[DFT-PBEsol] tetragonal Ga₇N₅P₂ (space group I4̄m2, #119), ε_[001] = -1%, uniaxial: volume = 13.5 Å^3/atom
[DFT-PBEsol] cubic Ce₃Te₄ (space group I4̄3d, #220): volume = 29.2 Å^3/atom
[HISS] orthorhombic V₄Cu (space group Fmmm, #69), under 12 GPa pressure: volume = 12.0 Å^3/atom
[PET-OMAD-S (machine-learned potential)] trigonal Mg₄SnSiO₈ (space group P3m1, #156), ε_[11̄00] = +1%, uniaxial: volume = 11.3 Å^3/atom
[PET-OMat-S (machine-learned potential)] monoclinic Fe₃In₄ (space group C2/m, #12), under 8 GPa pressure: volume = 17.6 Å^3/atom
[AM05] monoclinic ZnWSe₄ (space group P2/c, #13): volume = 22.5 Å^3/atom
[DFT-PBEsol] monoclinic Fe₂Pd₂Ni₃ (space group C2/m, #12), -0.8% equibiaxial strain in (001): volume = 11.9 Å^3/atom
[PET-OMAD-S (machine-learned potential)] Cs2Sr2PAs (space group P4mm), -1.5% biaxial strain in the (001) plane: volume = 37.9 Å^3/atom